Fe5Si3 [Im-3m] by r2SCAN + SOC => total spin magnetisation (μ₀M_spin) 0.56 T [observed: Fe5Si3 (P63/mcm): saturation magnetisation = 0.75 T]